r2SCAN meta-GGA predicts that La2MnRh4B4 [C2/m] has a density of states within about 0.4 eV of the Fermi energy of 0.352 states/eV per atom, a spin polarisation of the electronic states near the Fermi level of 0.00 %, a highest spin moment of any atom of 2.512 Bohr magnetons and a La2Mn5B4–La2Rh5B4 mixing energy (Fmmm endmembers as reference) of -14.32 meV/atom.
r2SCAN meta-GGA predicts that Cu2Al3 [P-3m1] has a density of states within about 0.4 eV of the Fermi energy of 0.232 states/eV per atom.